First-principles data

When the surface reaction MoCl* + H* → Mo* + HCl* on the Si-terminated Mo₃Si(110) surface is calculated with harmonic transition-state theory on RPBE//rev-vdW-DF2, the log10 of the forward rate constant in s⁻¹ (200 °C, per site at unit coverages) is -5.2, the log10 of the forward rate constant in s⁻¹ (300 °C, per site at unit coverages) is -1.7, the log10 of the forward rate constant in s⁻¹ (400 °C, per site at unit coverages) is 0.8 and the log10 of the backward rate constant in s⁻¹ (300 °C, per site at unit coverages) is 13.1.